Calculations on a surface Al atom (bonded to 4 O, and to O of the adsorbate; 1.5 Å below the adsorbate-free surface's top heavy atom) beside intact adsorbed acetylacetone (enol) on hydroxylated (0001)-oriented α-Al<sub>2</sub>O<sub>3</sub> slab with 5.1 singly coordinated and 5.1 bridging OH groups per nm² (surface coverage 0.73 nm⁻²) with PBEsol ΔSCF on r²SCAN+rVV10 geometries (remark: a bond of the surface opens) yield a core-level Al 2p3/2 binding-energy shift (relative to the substrate's own line) of 0.50 eV. Calculations on Cu-for-Al substitution at the NiAl(110)‖bcc-Ta(110) coincidence interface (solute coverage 1 atom per 0.70 nm², 2:3 coincidence cell, 0° rotation, Ta strained 0.1% and 0.1%) with r2SCAN (remark: not checked against measurements; an idealized interface, with no sites tried inside the Ta) yield a segregation energy from a substitutional site in bulk NiAl (negative if bound) (most stable site) of -0.10 eV. Calculations on C on Si's site next to Cl on C's site in 4H-SiC [P63mc] (4H polytype, charge 0, spin 1/2, on the hexagonal site of C and the quasi-cubic site of Si, about Cs symmetry, nucleus: Si with 3 C at 1.83 Å, 1 Cl at 2.51 Å and 2 Si at 2.64 to 2.65 Å, with the most spin) with HSE06 (remark: the isotropic part lacks core polarization) yield an isotropic ²⁹Si hyperfine coupling a of -129 MHz and an axial ²⁹Si hyperfine coupling b (A∥ = a + 2b) of -46.3 MHz. Calculations on Si dangling-bond defect of the Si_2O≡Si type near the interface of Al<sub>2</sub>O<sub>3</sub> on Si(001) (0.6 Å into the Si from interface 2, the lower (001) face of Si against Al2O3, total charge 0, reaction: Si-H → H in one of that atom's back bonds) with HSE06 + transition-state theory with a kT/h prefactor (remark: one path at one site in one model; this method missed its lab check) yield a log10 of the zero-point-corrected forward rate per second (at 125 °C) of -13.0 and a log10 of the zero-point-corrected forward rate per second (at 400 °C) of -2.2. Calculations on nitrogen on the oxygen site near the interface of SiO<sub>2</sub> on polar-face Al<sub>0.25</sub>Ga<sub>0.75</sub>N (1.1 Å deep in a-SiO<sub>2</sub> beyond interface no. 1 (metal-polar Al<sub>0.25</sub>Ga<sub>0.75</sub>N(0001)), 1 Al and 1 Si around the site) with TASK (remark: one site in one model; the same calculation in HSE06 missed its lab check) yield a transition level above valence band of Al0.25Ga0.75N (+2/+1) of 0.18 eV, a transition level above valence band of Al0.25Ga0.75N (+1/0) of 0.57 eV and a transition level above valence band of Al0.25Ga0.75N (0/-1) of 2.27 eV. With r2SCAN, we obtain for Bi substituting for N in orthorhombic molybdenum mononitride [Pnma] (remark: not checked against measurements; the perfect host can distort, which makes this less sure) a solution energy (against bulk Bi and N2) of 11.29 eV. With PBEsol, we obtain for tetragonal ruthenium(IV) oxide [P4<sub>2</sub>/mnm] (rutile-type structure, shear on (110) along [001], other stresses relaxed) (remark: the same calculation in r2SCAN missed its lab check; in r2SCAN an instability sets in before the peak; the crystal gives way abruptly) an ideal shear strength (first peak of the true stress) of 28.9 GPa. With r2SCAN, we obtain for an Sb atom replacing Si at the coincident-lattice interface between tetragonal MoSi<sub>2</sub>(110) and the N-terminated (000-1) face of wurtzite AlN (substitution at the most open Si site, coverage one solute per 0.71 nm², 4 and 9 surface cells matched, relative rotation 0.1°, AlN strained -2.8% and -3.1%) (remark: not checked against measurements; an idealized interface, with no sites tried inside the AlN) a segregation energy from a substitutional site in bulk MoSi2 (negative if bound) of -1.08 eV. Calculations on W substituting for Hf paired with a vacancy on the O sublattice in monoclinic hafnia (4-fold Hf-coordinated O site, mean distance 2.20 Å, total magnetic moment 1 μB for q = +1 and 2 μB for q = 0) with r2SCAN (remark: such barriers missed their lab check, and real ones can be far lower) yield a classical capture barrier from the configuration-coordinate curves (electron capture at charge +1) of 0.20 eV and a Marcus capture barrier (electron capture at charge +1) of 0.18 eV. Calculations on the reaction Ru(cod)(CO)2* → Ru(CO)2* + cod* on Ru(0001) (cod: 1,5-cyclooctadiene) with harmonic transition-state theory on optB88-vdW//rev-vdW-DF2 (remark: the same calculation in rev-vdW-DF2 missed its lab check on barriers; a ligand is bound by another atom than usual; a much lower path may exist; DFT didn't follow the whole path; the saddle is mainly another motion than the bond's breaking) yield a log10 of the backward rate constant in s⁻¹ (300 °C, per site at unit coverages) of 0.1. With r2SCAN, we obtain for one impact of a neutral 25 eV Ar atom on single WS<sub>2</sub> sheet (impacting along the normal, in-plane distances 0.49 Å from the uppermost S and 1.42 Å from W 1.6 Å below the top, at 0 K, when the force on the projectile peaks) (remark: not checked against measurements; one trajectory, not a mean) a potential energy (relative to the slab at rest and the projectile far away) of 11.97 eV. With r²SCAN+rVV10, we obtain for a loss peak (mostly the O-H stretch of weakly hydrogen-bonded OH bonded to Si; the lower in wavenumber of 2 such) in the infrared difference spectrum (after less before, reacting groups only, field normal to the surface, 20 cm-1 line width) of the step O-HfCl3* + glycol → O-HfCl2(OCH2CH2OH)* + HCl (earlier: HfCl4 binds at O-H and loses Cl as HCl) on hydroxylated α-cristobalite SiO<sub>2</sub>(101) (single silanols, 4.9 OH/nm²) (in-plane cell area of 1.6 nm²) (remark: such values missed their lab check in r2SCAN+rVV10; the product may have lower forms) a harmonic wavenumber of 3706 cm-1. Calculations on an O atom (bonded to 1 In and 3 Zn at 1.99 to 2.17 Å) in amorphous oxide with a metal composition of In:Ga:Zn = 5:1:6 (defect-free, melt-quenched sample 6) with r2SCAN (remark: such values missed their lab check; a learned potential made the glass) yield a quadrupole coupling C_Q of ¹⁷O of -5.11 MHz and a field-gradient asymmetry η of 0.39. With r²SCAN molecular dynamics, we obtain for the recoil ejection of F from the surface of clean MgO(100) after replacing O with 2 F at 2.8 nm⁻² (T = 0 K, cell area A = 1.41 nm², E<sub>recoil</sub> = 17.41 eV, outward and ⊥ surface, F bound to 4 substrate Mg atoms, height −2.01 Å relative to the topmost atom, single trajectory) a gain in potential energy (at 37.01 fs) of 7.92 eV, a gain in potential energy (at 44.47 fs) of 9.05 eV, a gain in potential energy (at 53.44 fs) of 9.48 eV and a gain in potential energy (at 61.58 fs) of 9.70 eV. With HSE06, we obtain for Cl substituting for O paired with Ge substituting for Zr in monoclinic zirconium dioxide (charge 0, spin 1/2, on the O site with 3 Zr at a mean 2.09 Å, about C1 symmetry, nucleus: O with 3 Zr at 2.11 to 2.19 Å, 2.49 Å from the atom with the most spin) (remark: this charge is never the stable one) a principal ¹⁷O hyperfine value (smallest in size) of -26.3 MHz, a principal ¹⁷O hyperfine value (middle in size) of -26.4 MHz, a principal ¹⁷O hyperfine value (largest in size) of -44.0 MHz and a core-polarization part of the isotropic ¹⁷O hyperfine coupling of 4.24 MHz. With r2SCAN, we obtain for interstitial oxygen in amorphous gallium zinc oxide (Ga:Zn = 2:1) (charge -1, with O bonded to Zn at 1.96 Å, Ga at 1.97 Å, Zn at 2.03 Å) (remark: a learned potential made the glass) a Bader charge of that O of -0.97 e. Calculations on a C atom (in C5O5W; bonded to O and W; one of 5 alike) of reacted W(CO)6 (split into C5O5W (on Ge) and CO (on Ge)) on bare Ge(100), with buckled dimers (p(2×2)) (coverage 0.78 per nm²) with PBEsol ΔSCF on r²SCAN+rVV10 geometries (remark: its lab check passed, but had no case like this; other products may be lower; less sure, as electrons probably drifted into a level that the hole pulls down) yield a core-level C 1s binding energy (from the vacuum level of the adsorbate-free surface, calibrated to one measured line) of 291.01 eV. With PBEsol on r²SCAN+rVV10 geometries, we obtain for Pb-doped Sr<sub>4</sub>Ti<sub>3</sub>O<sub>10</sub> (Ruddlesden-Popper phase, 2 Sr replaced per 2 formula units) (lowest-energy configuration located, stress-free cell, space-group symmetry P-1, ideal RP axes chosen with a ≤ b) (remark: not checked against measurements) a mean Born effective charge of Pb along a of 3.28 e, a mean Born effective charge of Pb along b of 3.21 e, a mean Born effective charge of Pb along c of 3.69 e, a mean Born effective charge of Sr along a of 2.53 e, a mean Born effective charge of Sr along b of 2.55 e and a mean Born effective charge of Sr along c of 2.61 e. Calculations on BAs (space group F-43m) doped with O to 2.3×10²¹ cm⁻³ (6.25% substitution of As) (neutral dopant superlattice, r2SCAN cell parameters of the undoped host, mm2 (C<sub>2v</sub>) symmetry at the dopant, SOC excluded) with HSE06 on r²SCAN geometries (remark: not checked against measurements; the valence band edge is ill-defined) yield a shift on doping of the lowest level into which the valence band edge splits (majority spin) of -0.466 eV, a spectral weight of the lowest level into which the valence band edge splits (majority spin) of 8 %, a shift on doping of the second-lowest level into which the valence band edge splits (majority spin) of -0.408 eV, a spectral weight of the second-lowest level into which the valence band edge splits (majority spin) of 27 %, a shift on doping of the third-lowest level into which the valence band edge splits (majority spin) of -0.269 eV and a spectral weight of the third-lowest level into which the valence band edge splits (majority spin) of 18 %. Calculations on the protolysis AlH(CH<sub>3</sub>)<sub>2</sub> + CH<sub>3</sub>CH(CH<sub>3</sub>)OH → AlH(CH<sub>3</sub>CH(CH<sub>3</sub>)O)(CH<sub>3</sub>) + CH<sub>4</sub> (gas phase) with ωB97X-D3(BJ) yield a Al-C distance (reacting bond in the first reactant) of 1.95 Å, a Al-C Mayer bond order (reacting bond in the first reactant) of 1.06, a Hirshfeld charge on the Al in the first reactant of 0.55 e, a H-O distance (reacting bond in the second reactant) of 0.96 Å and a H-O Mayer bond order (reacting bond in the second reactant) of 0.98. Calculations on W substituting for Hf paired with a vacancy on the Zr sublattice in ordered Hf<sub>0.5</sub>Zr<sub>0.5</sub>O<sub>2</sub> [Pc] (polar orthorhombic phase, Hf and Zr in alternate (001) planes, charge -1, spin 1/2, about C1 symmetry, nucleus: Zr with 7 O at 2.00 to 2.29 Å, 2.13 Å from the atom with the most spin) with HSE06 (remark: this charge is never the stable one; the isotropic part is numerically unsure by about 3 MHz; the isotropic part lacks core polarization) yield a principal ⁹¹Zr hyperfine value (smallest in size) of 8.44 MHz, a principal ⁹¹Zr hyperfine value (middle in size) of 11.9 MHz and a principal ⁹¹Zr hyperfine value (largest in size) of 12.3 MHz. With r2SCAN, we obtain for cubic quicklime [Fm-3m] (tensile loading in the [111] direction, uniaxial stress state) (remark: past the first instability in r2SCAN) a distance between the Ca-O neighbours that the load stretches most (at 20% tensile strain) of 2.538 Å, a distance between the Ca-O neighbours that the load stretches most (at 22.5% tensile strain) of 2.563 Å, a distance between the Ca-O neighbours that the load stretches most (at 25% tensile strain) of 2.589 Å, a distance between the Ca-O neighbours that the load stretches most (at 27.5% tensile strain) of 2.617 Å, a distance between the Ca-O neighbours that the load stretches most (at 30% tensile strain) of 2.646 Å and a distance between the Ca-O neighbours that the load stretches most (at 32.5% tensile strain) of 2.675 Å. With r²SCAN+rVV10//rev-vdW-DF2, we obtain for the reaction Ir(acac)2* + O* → Ir(CH3C(O)CHC(CH2)O)(acac)* + OH* on Ir(100) (acac: acetylacetonate) (remark: the same calculation in rev-vdW-DF2 missed its lab check; the barrier may be too low, as DFT didn't follow the whole path; the barrier may be far too high, as the path may not begin at the reactant's lowest pose) an activation barrier from the separately adsorbed reactants of 1.30 eV. With rev-vdW-DF2 on r²SCAN+rVV10 geometries, we obtain for Mo adatom on a free-standing 1T-HfSe<sub>2</sub> monolayer with a nearest-neighbour Se divacancy across the layer, one vacancy in the top and one in the bottom face (remark: not checked against measurements; may not be converged; the empty opening is metastable) a barrier to pass through the sheet from its deepest site of 1.02 eV.